compound & symmetry & theory & average electron speed at the Fermi level [10⁵ m/s] \\
\hline
Au1 Ge2 Zr1 & P4/mmm, No. 123 & TPSS & 6.186 \\